rev-vdW-DF2 predicts that Al(CH3)2* on acac-precovered NiAl(110) (mixed Al–Ni termination, 2.4 acac ligands/nm²) (1.64 nm² cell, acac: acetylacetonate) (remark: this method missed its lab check on clean surfaces; the clean surface's cell may differ in width) has a change in adsorption energy relative to the clean surface (positive = weaker binding) of -0.16 eV. binary-encounter-Bethe (BEB) theory on G0W0 levels//ωB97X-D3(BJ) gives gaseous Sn(NMe2)2 (name: bis(dimethylamido)tin) (remark: not checked against measurements) a 50 eV total electron ionisation (EI) cross-section of 21.5 Å², a 70 eV total electron ionisation (EI) cross-section of 22.2 Å², a 100 eV total electron ionisation (EI) cross-section of 21.3 Å², a 200 eV total electron ionisation (EI) cross-section of 16.5 Å², a 500 eV total electron ionisation (EI) cross-section of 9.49 Å² and a 1000 eV total electron ionisation (EI) cross-section of 5.70 Å². r2SCAN on HSE06 geometries predicts that Os on Mg's site in MgO (Fm-3m) (charge +1, spin 1/2, about D4h symmetry, nucleus: Os with 6 O at 2.07 to 2.14 Å, part of the defect and with the most spin) has a N↑ − N↓ in the atom's Voronoi cell of 0.756 electrons. PBEsol ΔSCF on r2SCAN+rVV10 geometries predicts that a Ti atom (bonded to 4 F, and to O of the surface) of intact adsorbed TiF4 on 0.25 ML O(hcp)/Ru(0001)-(2×2) (coverage 0.99 per nm²) (remark: not checked against measurements; a bond of the surface opens; less sure for a transition metal in a compound) has a shift in Ti 2p3/2 core ionisation energy (binding energy plus adsorbate-free surface work function) relative to titanium attached to 4 F in TiF4 gas of -5.26 eV. DFT (r2SCAN) gives Si diffusion along the Σ3 (111)[1-10] symmetric tilt grain boundary in fcc Rh (remark: this method missed its lab check) an activation energy Q for diffusion parallel to [1-10], incl. any defect formation of 2.59 eV, an activation energy Q for diffusion parallel to [11-2], incl. any defect formation of 2.59 eV, an activation energy difference relative to bulk diffusion, along the easiest direction of -0.26 eV and an effective boundary activation energy with segregation, Qgb + E_seg, minus the bulk activation energy (lowest-Q direction) of -0.33 eV. rev-vdW-DF2 gives an ordered monolayer of the phosphonic acid C12H11O3P (R-PO(OH)2 → RPO3H* + ½ H2, R = biphenyl-4-yl) on clean RuAl(110) surface (3.19 molecules per nm², 2 per cell) (remark: this kind of calculation missed its lab check; r2SCAN+rVV10's magnetism here may be an artefact; such tilts were far too large) a tail tilt ⟨θ⟩ from the surface normal of 46.5 degrees. r2SCAN + T-matrix and Boltzmann transport gives a Hf-for-Si substitution (Hf_Si) in β-silicon nitride (P6_3/m, #176) (charge -2, no free-carrier scattering, 1e20 defects/cm³, averaged over directions) (remark: this method missed its lab check on dopants that give free carriers; this method makes the pure crystal's conductivity far too high) a phonon thermal conductivity at 300 K with the defect's mass mismatch but unchanged force constants of 69.0 W m-1 K-1. DFT (r2SCAN) gives Zn diffusing interstitially in niobium (Im-3m, #229) a Bader atomic charge of zinc in the transition-state configuration of -0.93 e, a local magnetic moment on Zn in the transition state of 0 μ_B, a saddle-point relaxation volume of 21.5 Å3 and a shortest Zn–Nb separation in the transition-state geometry of 2.36 angstrom. ωB97M-V/SMD//B3LYP-D4 gives the aqueous-phase hydrolysis of the Ge-Si linkage by H3O⁺ in the GeH(SiH3)(OH)-SiH3 cluster representing SiGe (3 further explicit waters, etchant at 1 mol/L, direct path with no adduct) (remark: this method missed its lab check; a structure keeps a stray imaginary mode; probably too high, as the hydronium must stay beside the bond; ωB97M-V's barriers for Ge and SiGe are far above those from measured etch rates) a gas-phase electronic term ΔE‡_gas of the Gibbs energy of activation at 25 °C of 163.2 kJ/mol, a ΔΔG‡_solv (continuum model, 25 °C) of -27.6 kJ/mol, a ΔZPE‡ at 25 °C of -5.0 kJ/mol, a thermal enthalpy contribution to the Gibbs free energy of activation at 25 °C of -2.1 kJ/mol and a -TΔS term in the Gibbs free energy barrier at 25 °C of 56.1 kJ/mol. DFT (r2SCAN) predicts that an O atom (bonded to 2 Ga and 1 Zn; 3.72 Å from the defect) at interstitial H (charge +1; as a hydroxyl; nearest metals Ga at 2.4 Å, Zn at 2.6 Å, Ga at 3.2 Å, Zn at 3.4 Å and Zn at 3.6 Å) in amorphous Ga-Zn mixed oxide with a molar Ga-to-Zn ratio of 1:1 (remark: such values missed their lab check; a learned potential made the glass; includes a lasting rearrangement of the glass) has an oxygen-17 quadrupolar coupling C_Q of 5.43 MHz and a quadrupolar asymmetry parameter ηQ of 0.25. RPBE on rescaled r2SCAN geometries predicts that a suspended (11-20)-oriented film, 0.43 nm in thickness, of IrAl3 (P6_3/mmc, #194) (2 atomic layers) (remark: not checked against measurements) has an excess energy with respect to bulk at 0 K of 0.573 eV/atom and an energy relative to bulk, normalised to the nominal surface area (T = 0 K) of 1.25 J m⁻². r2SCAN+rVV10 predicts that the band of the O-H stretch of weakly hydrogen-bonded OH bonded to Ga and Si (one mode per cell) at the reacting site before the step Ga-O-H* + HfCl4 → Ga-O-HfCl3* + HCl (earlier: GaMe3 binds at O-H and loses Me as CH4, then H2O replaces the grafted group's Me with OH, releasing CH4 (twice)) on OH-terminated α-cristobalite SiO2(101) with 4.9 single Si-OH groups per nm² (1.6 nm² cell) (remark: such values missed their lab check in r2SCAN+rVV10) has a harmonic frequency ω of 3647 cm⁻¹ and a harmonic vibrational frequency upon H-to-D isotopic substitution of 2655 cm⁻¹.